Simulation summary

crystal  case  theory  remark  result
2H-MoTe$_2$ (space group P63/mmc) with Br replacing 1% of the Te atoms (2.6×10²⁰ cm⁻³)  bulk layered crystal, periodic array of neutral dopants, at the undoped r2SCAN+rVV10 lattice, a competing form, site symmetry 3m  r2SCAN+rVV10  not checked against measurements  energy relative to the preferred form with site symmetry m 0.04 eV; avg. NN bond length at the Br atom 2.621 angstrom; distance of Br from the ideal lattice position 0.13 angstrom
2H-MoS2 (P63/mmc) with Cl on 1.56% of the S sites (5.8×10²⁰ cm⁻³)  bulk layered crystal, periodic array of neutral dopants, at the undoped r2SCAN+rVV10 lattice, a competing form, site symmetry 3m  r2SCAN+rVV10  not checked against measurements  energy relative to the preferred form with site symmetry m 0.06 eV; avg. NN bond length at the Cl atom 2.520 angstrom; distance of Cl from the ideal lattice position 0.13 angstrom; spin magnetic moment per dopant atom 0.90 μB